## F–Ti pair in polar HfO₂ with F on a 3-fold site for Δμ(O) = −4.5 eV
HSE06 results
thermal depth of the first trapped electron: 2.86 eV
E_relax for the first trapped electron: 1.00 eV
E_bind: 0.0881 eV